Computed values

compound	symmetry	case	theory	result	lab value
AgSc2AsSe2	I-4m2	[100] axis strained uniaxially by +3%	DFT-r2SCAN	lowest optical phonon at the zone centre (negative if imaginary) 29.94 cm⁻¹; mean electronic relative permittivity 6.937; long-wavelength refractive index (mean over directions) 2.634	-
tetragonal BaO2	I4/mmm	[001] axis strained uniaxially by +1.5%	DFT-r2SCAN	lowest optical phonon at the zone centre (negative if imaginary) 157.3 cm⁻¹; mean electronic relative permittivity 3.330; long-wavelength refractive index (mean over directions) 1.825; birefringence (extraordinary less ordinary index) 0.046	unstrained BaO2 (I4/mmm): refractive index = 1.775 (at 589 nm, middle principal value)